DFT results

Q: What does DD-r²SCAN give for a $\mathrm{Os_{Hf}}$ center in baddeleyite-type HfO$_2$ (total magnetic moment 1 μB for q = -1 and 0 μB for q = -2) (remark: the host also self-traps holes; such values missed their lab check)?
A: The 0 K emission peak width (FWHM) for capture of a VBM hole by the -2 charge state is 0.48 eV.